Computed values

K2Ta4O11 [R-3c] / r²SCAN / shear modulus: 51.6 GPa / Young's modulus: 142 GPa
cubic BaTl2Bi [Fm-3m] / GGA-PBEsol / net moment: 0.00 μB per atom